Simulation summary

| Formula | Symmetry | Theory | Result |
|---|---|---|---|
| Cs<sub>2</sub>MgZnCl<sub>6</sub> (cesium magnesium zinc chloride) | R-3m | r2SCAN+rVV10 | mean Cs Bader volume 34.7 Å^3; mean Mg Bader volume 5.5 Å^3; mean Zn Bader volume 10.3 Å^3; mean Cl Bader volume 29.1 Å^3 |
| Y<sub>2</sub>Pt<sub>2</sub>Bi intermetallic | P4/mbm | r²SCAN | mean Y Bader volume 14.8 Å^3; mean Pt Bader volume 26.8 Å^3; mean Bi Bader volume 30.6 Å^3 |
| monoclinic Ga<sub>2</sub>O<sub>3</sub> | - | r²SCAN | mean Ga Bader volume 7.8 Å^3; mean O Bader volume 12.3 Å^3 |
| Na<sub>5</sub>CoF<sub>8</sub> (sodium cobalt fluoride) | Cmmm | r2SCAN+U | mean Na Bader volume 8.2 Å^3; mean Co Bader volume 7.2 Å^3; mean F Bader volume 16.9 Å^3 |
| KNaSO4 | P3m1 | r²SCAN | mean K Bader volume 18.1 Å^3; mean Na Bader volume 8.8 Å^3; mean S Bader volume 3.5 Å^3; mean O Bader volume 16.5 Å^3 |
| orthorhombic MoGe<sub>2</sub> | - | r²SCAN | mean Mo Bader volume 15.3 Å^3; mean Ge Bader volume 15.9 Å^3 |
| Cu<sub>5</sub>Zn<sub>5</sub>Ga<sub>2</sub> intermetallic | R-3m | r²SCAN | mean Cu Bader volume 13.2 Å^3; mean Zn Bader volume 13.3 Å^3; mean Ga Bader volume 15.6 Å^3 |
| Nb<sub>6</sub>AlSn intermetallic | Amm2 | r²SCAN | mean Nb Bader volume 17.8 Å^3; mean Al Bader volume 16.1 Å^3; mean Sn Bader volume 22.4 Å^3 |
| TaV<sub>14</sub>W intermetallic | Cmmm | r²SCAN | mean Ta Bader volume 18.3 Å^3; mean V Bader volume 13.0 Å^3; mean W Bader volume 21.4 Å^3 |
| Sr<sub>6</sub>AgAu<sub>2</sub>N (strontium silver gold nitride) | P2<sub>1</sub>/c | r²SCAN | mean Sr Bader volume 23.6 Å^3; mean Ag Bader volume 46.8 Å^3; mean Au Bader volume 52.9 Å^3; mean N Bader volume 23.2 Å^3 |
| HfTiAl intermetallic | P6<sub>3</sub>/mmc | r²SCAN | mean Hf Bader volume 18.5 Å^3; mean Ti Bader volume 13.8 Å^3; mean Al Bader volume 22.0 Å^3 |
| Li<sub>2</sub>PuSbS<sub>4</sub> | P2/m | r²SCAN | mean Li Bader volume 4.0 Å^3; mean Pu Bader volume 20.0 Å^3; mean Sb Bader volume 19.8 Å^3; mean S Bader volume 30.1 Å^3 |
| Sc3RhGa2 | P4/mmm | r²SCAN | mean Sc Bader volume 11.4 Å^3; mean Rh Bader volume 24.8 Å^3; mean Ga Bader volume 24.4 Å^3 |
| TaNi<sub>6</sub>Zn<sub>5</sub> intermetallic | Cmmm | r²SCAN | mean Ta Bader volume 13.0 Å^3; mean Ni Bader volume 12.4 Å^3; mean Zn Bader volume 11.4 Å^3 |
| Tl<sub>2</sub>AgSbSe<sub>4</sub> | C2 | r2SCAN+rVV10 | mean Tl Bader volume 29.8 Å^3; mean Ag Bader volume 23.0 Å^3; mean Sb Bader volume 21.8 Å^3; mean Se Bader volume 32.4 Å^3 |
| Ba<sub>5</sub>Ti<sub>2</sub>As<sub>6</sub> (barium titanium arsenide) | Pbam | r2SCAN+rVV10 | mean Ba Bader volume 28.8 Å^3; mean Ti Bader volume 12.8 Å^3; mean As Bader volume 40.7 Å^3 |
| BaTi<sub>5</sub>O<sub>11</sub> (barium titanium oxide) | P2<sub>1</sub>/c | r²SCAN | mean Ba Bader volume 23.0 Å^3; mean Ti Bader volume 6.9 Å^3; mean O Bader volume 13.1 Å^3 |
| LiPb<sub>2</sub>InO<sub>6</sub> (lithium lead indium oxide) | R3 | r²SCAN | mean Li Bader volume 3.3 Å^3; mean Pb Bader volume 14.4 Å^3; mean In Bader volume 11.9 Å^3; mean O Bader volume 14.0 Å^3 |
| Y<sub>2</sub>ScZr intermetallic | Amm2 | r²SCAN | mean Y Bader volume 23.1 Å^3; mean Sc Bader volume 23.7 Å^3; mean Zr Bader volume 44.0 Å^3 |
| Ba2AgZn4In3 | P-4m2 | r²SCAN | mean Ba Bader volume 27.9 Å^3; mean Ag Bader volume 25.1 Å^3; mean Zn Bader volume 21.2 Å^3; mean In Bader volume 28.2 Å^3 |
| Co<sub>2</sub>HfSi (cobalt hafnium silicide) | Cmcm | r²SCAN | mean Co Bader volume 13.8 Å^3; mean Hf Bader volume 12.9 Å^3; mean Si Bader volume 13.3 Å^3 |
| NaSnAsSe<sub>3</sub> | P2<sub>1</sub>/m | r2SCAN+rVV10 | mean Na Bader volume 9.6 Å^3; mean Sn Bader volume 23.5 Å^3; mean As Bader volume 18.8 Å^3; mean Se Bader volume 32.1 Å^3 |
| LaMoO<sub>4</sub>Cl | C2/m | r²SCAN | mean La Bader volume 18.6 Å^3; mean Mo Bader volume 11.2 Å^3; mean O Bader volume 17.4 Å^3; mean Cl Bader volume 33.3 Å^3 |
| RbTlMo2O8 | P-3m1 | r²SCAN | mean Rb Bader volume 26.3 Å^3; mean Tl Bader volume 15.3 Å^3; mean Mo Bader volume 11.6 Å^3; mean O Bader volume 19.2 Å^3 |